Compound	Space group	Case	Theory	Remark	Photon energy at which the absorption coefficient reaches 1 μm⁻¹ with spin-orbit coupling [eV]
CdCsSe3Y	Cmcm	gap: HSE06, wavelength: 589, thickness: 500	r2SCAN with spin-orbit coupling, by independent particles and with the shift to HSE06's gap, where absorption reaches 1 per μm	-	3.10
AlO4W	C2/m	gap: HSE06, wavelength: 589, thickness: 500	r2SCAN with spin-orbit coupling, by independent particles and with the shift to HSE06's gap, where absorption reaches 1 per μm	-	2.40
F3SSbSn	P1	gap: HSE06, wavelength: 589, thickness: 500	r2SCAN with spin-orbit coupling, by independent particles and with the shift to HSE06's gap, where absorption reaches 1 per μm	by direct transitions alone, 0.19 eV above the indirect gap	3.48
Br5Ca2SbSr2	Immm	gap: HSE06, wavelength: 589, thickness: 500	r2SCAN with spin-orbit coupling, by independent particles and with the shift to HSE06's gap, where absorption reaches 1 per μm	-	2.04